First-principles data

compound  system  method  remark  (0/+) defect level below the bottom of the conduction band [eV]  (0/+) defect level above the top of the valence band [eV]
amorphous InGaZnO₄ with one O atom replaced by N  at an O site originally bonded to Zn at 1.97 Å, In at 2.06 Å, In at 2.20 Å, In at 2.21 Å  r2SCAN  a learned potential made the glass; not checked against measurements, and a related check on crystals missed; a single hole may be bound too weakly; one site in one model; the holes would rather be in the valence band  1.60  -0.35